Simulation summary

[r2SCAN] Ba2Ga (Pnma): Fermi-level density of states = 1.08 per eV per atom